Computed values

| Compound | Space group | Case | Method | Remark | Result |
|---|---|---|---|---|---|
| Tl2GeSe3 | P-1, No. 2 | (001) in-plane biaxial strain of -0.75% | r2SCAN | - | volume 30 Å³/atom |
| Ga5AlN4P2 | R3 | - | PET-OMAD-S (machine-learned potential) | - | bulk modulus 126 GPa |
| Cu6Pd2BiSb | P-6m2 | on the lattice of Cu6In2BiSb | PBEsol | doubtful: the k-mesh, or the interpolation on it, may be too coarse | density of states within about 0.2 eV of the Fermi level 0.368 states/eV per atom |
| intermetallic TaMoW4 | C2/m, No. 12 | - | N12 | doubtful: it includes the strain energy of another functional's geometry | formation energy -0.1 eV/atom |
| LiAgScAlSe4 | C2, No. 5 | - | HSE06 | - | volume 25 Å³/atom |
| NbSn2S6 (niobium tin sulfide) | C2/m, No. 12 | ε_[001] = +1.5%, uniaxial | r2SCAN+D3(BJ) | - | lattice constant a 13.22 Å; lattice constant b 3.548 Å; lattice constant c 8.839 Å; density 4.314 g/cm³; mean distance to the nearest neighbour 2.508 Å; shortest distance from Nb to its first shell of neighbours 2.471 Å |
| Cu2CdSnTe4 | I-42m | -1.2% biaxial strain in the (110) plane | PBEsol | - | energy relative to the unstrained cell 2.455 meV/atom; mean in-plane stress, positive in tension -1.045 GPa |
| Ga4AlN2P3 | R3m, No. 160 | - | PET-OMat-S (machine-learned potential) | - | volume 17 Å³/atom |